{"formula": "trigonal MgCdZn2S4", "sg": "P3m1", "xc": "PET-OMat-S (machine-learned potential)", "formation enthalpy [eV atom⁻¹]": -0.9}